Task: estimate the HSE06 result for NaCaYF6 (P3).
Answer: calculated Eg 9.97 eV

Task: estimate the r²SCAN result for rhombohedral Pd3HgPbSe2 (R-3m).
Answer: heat of formation -0.39 eV atom⁻¹

Q: What does r²SCAN give for orthorhombic Sc2Pt (Pnma)?
A: The heat of formation is -1.05 eV atom⁻¹.

Q: What does the study of adsorption in HSE06+D4 (starting from r²SCAN's structures) give for the (100) surface of TbBiV2O8 (I-4m2)?
A: The HSE06-D4 adsorption energy of OH is 2.20 eV.